First-principles data

Formula, Functional, Remark, Result
step from cyclo[C(C(C)(CH3))CCC(CH2)CHCH]* and O* (initial state) to cyclo[C(C(C)(CH3))CCC(CH)CHCH]* and OH* (final state) on the Ru(0001) facet, harmonic transition-state theory on r²SCAN+rVV10//rev-vdW-DF2, the same calculation in rev-vdW-DF2 missed its lab check on barriers, "lg(k_f/s⁻¹) at 200 °C, site-normalised, unit coverages -4.8; lg(k_f/s⁻¹) at 300 °C, site-normalised, unit coverages -1.7; lg(k_f/s⁻¹) at 400 °C, site-normalised, unit coverages 0.6; log10 k_b (s⁻¹ per site, unit coverages) at 300 °C 7.8"
Mo(CH3C(CH2)(CH3)N)* → Mo* + CH3C(CH2)(CH3)N* on Mo(111), harmonic transition-state theory on rev-vdW-DF2, this method missed its lab check on barriers, "base-10 logarithm of the forward reaction rate constant in s⁻¹ at 200 °C 4.7; base-10 logarithm of the forward reaction rate constant in s⁻¹ at 300 °C 6.2; base-10 logarithm of the forward reaction rate constant in s⁻¹ at 400 °C 7.2; log10 k_b (s⁻¹ per site, unit coverages) at 300 °C 7.1"